Simulation summary

Crystal	Symmetry	Theory	Formation energy from the elements [eV per atom]
Sn$_2$CdPbSe$_4$	Pmmm, no. 47	LDA	-0.47